Computed values

Q: What does DFT-PBEsol give for the (110) surface of Cs2MnBr6 (space group Fm-3m) (11.2 Å film)?
A: The electron affinity is 5.5 eV.

Q: What does HSE06+D3 give for a two-dimensional crystal of ScPoBr (space group Pmmn, orthorhombic) (2-layer slab)?
A: The electron affinity is 4.1 eV.

Q: What does HSE12 give for the (101) surface plane of zinc silicate (space group I-42m, tetragonal) (4.0 Å slab)?
A: The electron affinity is 3.3 eV.

Task: estimate the DFT-PBEsol result for the (11-20) surface plane of Cs5CuSb2 (space group R-3m, rhombohedral) (12.7 Å slab).
Answer: electron affinity 1.6 eV

Task: estimate the hybrid DFT (HSE06) result for the (110) surface plane of KTaN2 (space group I-42d, tetragonal) (6.1 Å slab).
Answer: electron affinity 2.3 eV

Task: estimate the BEEF-vdW result for the (100) surface plane of ordered In0.5Ga0.5N (space group Pmc21, orthorhombic) (8.3 Å slab).
Answer: electron affinity 4.9 eV

Q: What does HSE06+D3 give for a sheet of AlSCl (space group P3m1) (3 layers) (remark: doubtful)?
A: The electron affinity is 7.0 eV.

Task: estimate the DFT-PBEsol result for the (100) surface plane of In2AlN3 (space group I-4m2, tetragonal) (8.4 Å slab).
Answer: electron affinity 4.7 eV

Task: estimate the HSE06+D3 result for a two-dimensional crystal of In3Ga3SSe5 (space group Cm, monoclinic) (1 ML) (remark: doubtful).
Answer: electron affinity 3.9 eV

Task: estimate the HISS result for a sheet of ZrSSe (space group P2/m) (4 layers).
Answer: electron affinity 5.3 eV

Task: estimate the DFT-PBEsol result for the (100) surface plane of YSc2N3 (space group Cmcm, orthorhombic) (5.7 Å slab).
Answer: electron affinity 2.4 eV

In the lab, ZnO (P63mc) shows an electron affinity of 4.35 eV (approximate).
Task: estimate the r2SCAN-L result for the (100) surface of ZnO (space group Pnma) (14.2 Å film).
Answer: electron affinity 4.6 eV

Q: What does hybrid DFT (HSE06) give for the (010) surface plane of CaMg5Se6 (space group C2/m, monoclinic) (5.9 Å slab)?
A: The electron affinity is 4.4 eV.

Task: estimate the HISS+SOC result for a two-dimensional crystal of NbSe2Br2 (space group C2/m, monoclinic) (1 ML).
Answer: electron affinity 3.7 eV

Q: What does HSE06+D3(BJ) give for the (110) surface plane of ordered Rb0.5K0.5Br0.5I0.5 (space group P4/mmm, tetragonal) (6.9 Å slab)?
A: The electron affinity is 1.4 eV.

Q: What does DFT (LDA) give for the (11-20) surface plane of ordered K0.5Na0.5HgBr3 (space group R-3, rhombohedral) (7.1 Å slab)?
A: The electron affinity is 3.9 eV.

Q: What does DFT (r2SCAN) give for the (010) surface plane of MgCd2STe2 (space group Cm, monoclinic) (4.4 Å slab)?
A: The electron affinity is 3.2 eV.

Q: What does DFT (r2SCAN) give for the (010) surface plane of Pt3S2Se2Te2 (space group Cm, monoclinic) (3.8 Å slab)?
A: The electron affinity is 4.7 eV.

Q: What does DFT (r2SCAN) give for the (110) surface plane of tin ditelluride (space group Pa-3, cubic) (10.6 Å slab)?
A: The electron affinity is 3.7 eV.

Task: estimate the DFT-PBEsol result for the (11-20) surface plane of In2Ga2N3As (space group P3m1, trigonal) (3.5 Å slab).
Answer: electron affinity 3.8 eV

Q: What does hybrid DFT (HSE06) give for the (100) surface plane of Ca2SnS4 (space group Pbam, orthorhombic) (7.0 Å slab)?
A: The electron affinity is 4.0 eV.

Task: estimate the DFT (r2SCAN) result for the (100) surface plane of IrSiTe (space group P21/c, monoclinic) (17.3 Å slab).
Answer: electron affinity 4.7 eV

Task: estimate the TM result for the (100) surface of Cs4PtO4 (space group I4/m) (8.5 Å film).
Answer: electron affinity 1.8 eV

Q: What does DFT-PBEsol give for the (001) surface of KInGe2O6 (space group C2/c) (8.2 Å film)?
A: The electron affinity is 4.9 eV.

Task: estimate the optB88-vdW result for a slab model of the (010) surface of SrSn2Se3 (with a thickness of about 11 Å, orientation given in the ordered crystal's own axes).
Answer: electron affinity 3.7 eV

Task: estimate the DFT (LDA) result for the (010) surface plane of CuVO3 (space group Cm, monoclinic) (6.3 Å slab).
Answer: electron affinity 5.0 eV

Q: What does GAM give for the (001) surface plane of KLiO (space group Cmce, orthorhombic) (12.8 Å slab)?
A: The electron affinity is 2.3 eV.

Q: What does DFT-PBEsol give for the (11-20) surface plane of NaBeSb (space group P63/mmc, hexagonal) (4.1 Å slab)?
A: The electron affinity is 2.8 eV.

Task: estimate the HSEsol result for the (100) surface of Rb2CaCl2I2 (space group I4/mmm) (8.0 Å film).
Answer: electron affinity 1.6 eV

Task: estimate the TASK result for a (110) film of Ti3Te4 (about 7 Å thick).
Answer: electron affinity 4.1 eV

Task: estimate the hybrid DFT (HSE06) result for the (010) surface of MgAgInSe3 (space group Cm) (4.2 Å film).
Answer: electron affinity 3.6 eV

Q: What does DFT-PBEsol give for the (001) surface plane of bismuth indate (space group Pnma, orthorhombic) (11.2 Å slab)?
A: The electron affinity is 2.9 eV.